First-principles data

With rev-vdW-DF2, we obtain for Hf$_{2}$S$_{7}$SeZr$_{2}$ (P3m1, No. 156) (+2% strain applied along the [0001] axis) a volume of 23 Å³ per atom.
Calculations on Pd5Au (C2/m) with PET-OMat-S (machine-learned potential) yield an energy of formation of 0.0 eV per atom.
Calculations on AuInNi$_{4}$ (Cmmm, No. 65) with DFT (r2SCAN) yield an elastic Debye temperature of 296.8 K.
Calculations on SSe$_{9}$Ta$_{4}$W (R3m, No. 160) with rVV10 yield a volume of 22 Å³ per atom.
With DFT-PBEsol, we obtain for Ta2Ir12AlGa (I4/mmm) a theoretical band gap of 0.0 eV.
Calculations on anatase TiO2 (I41/amd) (+0.75% shear strain between [001] and [110]) with hybrid DFT (HSE06) yield a theoretical smallest direct gap of 4.021 eV, an energy relative to the unstrained cell of 0.110 meV/atom and a shear stress of 0.382 GPa. When unstrained TiO2 (anatase, I41/amd) is measured, the smallest direct gap is 3.5 eV.
With BLYP+D3(BJ), we obtain for AgAu3Al4O8 (R-3m) an energy of formation of -2.1 eV per atom.
With PET-OMAD-S (machine-learned potential), we obtain for GeSiTa$_{4}$V$_{6}$ (P$\bar{3}$m1, No. 164) (+1% equibiaxial strain in (0001)) a volume of 15 Å³ per atom.